{"compound": "Ni2Si", "space_group": "Pnma", "system": "Cl_i defect", "method": "r²SCAN", "binding energy of a single interstitial Cl atom [eV]": -5.51, "volume occupied by a single inserted Cl atom [Å^3]": 26.0, "net cell magnetic moment change ΔM for one added Cl atom [μB]": 0.00}
{"compound": "gamma-Ca2SiO4", "space_group": "Pnma", "system": "interstitial Cl", "method": "r²SCAN", "binding energy of a single interstitial Cl atom [eV]": -1.86, "volume occupied by a single inserted Cl atom [Å^3]": 15.6, "net cell magnetic moment change ΔM for one added Cl atom [μB]": 1}
{"compound": "Zr5N2", "space_group": "C2/c", "system": "Cl_i defect", "method": "r²SCAN", "binding energy of a single interstitial Cl atom [eV]": 1.01, "volume occupied by a single inserted Cl atom [Å^3]": 11.3, "net cell magnetic moment change ΔM for one added Cl atom [μB]": 0.00}
{"compound": "RbAg3Al2", "space_group": "Cmcm", "system": "interstitial Cl", "method": "r²SCAN", "binding energy of a single interstitial Cl atom [eV]": 1.77, "volume occupied by a single inserted Cl atom [Å^3]": 33.6, "net cell magnetic moment change ΔM for one added Cl atom [μB]": 0.00}
{"compound": "Mn3C2", "space_group": "R-3c", "system": "Cl_i defect", "method": "r²SCAN", "remark": "with the framework broken", "binding energy of a single interstitial Cl atom [eV]": -4.25}
{"compound": "Au2Mg4Ca", "space_group": "P42/mnm", "system": "Cl_i defect", "method": "r²SCAN", "binding energy of a single interstitial Cl atom [eV]": 1.87, "volume occupied by a single inserted Cl atom [Å^3]": 16.5, "net cell magnetic moment change ΔM for one added Cl atom [μB]": 0.00}
{"compound": "AlMo2Nb2C3", "space_group": "P63/mmc", "system": "Cl_i defect", "method": "r²SCAN", "binding energy of a single interstitial Cl atom [eV]": -0.91, "volume occupied by a single inserted Cl atom [Å^3]": 14.7, "net cell magnetic moment change ΔM for one added Cl atom [μB]": 0.00}
{"compound": "AuHf2N", "space_group": "P63/mmc", "system": "Cl_i defect", "method": "r²SCAN", "remark": "with the framework broken", "binding energy of a single interstitial Cl atom [eV]": -0.77}